DFT results

Compound	Space group	Case	Method	Remark	Result
Au2AgGa	I4/mmm	-	PET-OMat-S (machine-learned potential)	doubtful: it relaxed to a cell whose proportions differ from the given one's by over 8%	lowest zone-center optical phonon frequency (negative if imaginary) 34.06 1/cm
TaCoGe	No. 129	-	GGA-PBEsol	-	lowest zone-center optical phonon frequency (negative if imaginary) 93.57 1/cm
BaCuZnGa	No. 160	-	HSE	-	lowest zone-center optical phonon frequency (negative if imaginary) 57.81 1/cm
CaS	No. 160	-	GGA-PBEsol	-	lowest zone-center optical phonon frequency (negative if imaginary) 146.4 1/cm; mean phonon thermal conductivity κ$_{ph}$ at a temperature of 300 K 9.851 W m⁻¹ K⁻¹; κ$_{lat}$ ⊥ c at 300 K 10.17 W m⁻¹ K⁻¹; phonon thermal conductivity along the c-axis at 300 K 9.204 W m⁻¹ K⁻¹; average lattice thermal conductivity of the isotopically pure crystal at 300 K 10.20 W m⁻¹ K⁻¹
In$_{3}$Ga$_{2}$AlP$_{6}$	No. 156	-	GGA-PBEsol	-	lowest zone-center optical phonon frequency (negative if imaginary) 38.05 1/cm
Cu3Au-type NbIr$_{3}$	-	(001)-plane biaxial strain: +2.25%	r²SCAN	-	lowest zone-center optical phonon frequency (negative if imaginary) 115.7 1/cm
MgPb$_{2}$I$_{6}$	No. 12	uniaxially strained by +3% along [010], zero transverse strain	rVV10	-	lowest zone-center optical phonon frequency (negative if imaginary) 13.71 1/cm
Mn2FeNi	Pmm2	at 2 GPa	SG4	-	lowest zone-center optical phonon frequency (negative if imaginary) 148.7 1/cm